Within PBEsol, BaYCuS2Te (Cmcm) is found to have a volume of 26.4 Å³/atom.
Within r²SCAN, Ti4MoPt3 (P4/mmm) is found to have a volume of 15.7 Å³/atom.
Within MACE-MPA-0 (machine-learned potential), Ge6SnS3Se4 (Cm) is found to have a volume of 23.2 Å³/atom.
Fe7Ru (Fm-3m) was studied in HSE12s, where its volume equals 13.6 Å³/atom.